## Sn5S2Se2Te [C2/m]
r2SCAN results
average nearest-neighbor distance at the 6-coordinate Sn site: 3.022 Å

## CoAl<sub>8</sub> [I4/mmm, No. 139]
HSE06 results
lowest optical phonon frequency at Γ (imaginary shown as negative): 107.9 cm⁻¹

## BaCaLi2Bi4 [Imma]
PET-OMAD-S (machine-learned potential) results
lowest optical phonon frequency at Γ (imaginary shown as negative): -38.73 cm⁻¹

## Ta2Zn [Fmmm]
PBEsol results
a: 3.522 Å
unit-cell parameter b: 4.305 Å
c lattice constant: 13.05 Å
crystal density: 14.35 g/cm3
avg. NN distance r<sub>NN</sub>: 2.764 Å